Calculated properties

| Crystal | Symmetry | Functional | net magnetic moment μ [Bohr magnetons per atom] | expt. |
|---|---|---|---|---|
| triiron nitride | C222_1 | r2SCAN | 0.0 | Fe3N (P6322): saturation moment per atom 1.51 μB (average per Fe atom) |
| MnPd6Au3 | Pbam | r2SCAN | 0.0 | - |